Computed values

When Tb2Fe12P7 in Pm is calculated with DFT-r2SCAN, the occupation n_5d per Tb atom is 2.6, the normalized first moment of the occupied Tb 5d projected density of states about EF is -3.59 eV, the occupation n_3d per Fe atom is 6.8, the normalized first moment of the occupied Fe 3d projected density of states about EF is -2.82 eV, the occupation n_3p per P atom is 3.9 and the normalized first moment of the occupied P 3p projected density of states about EF is -5.23 eV.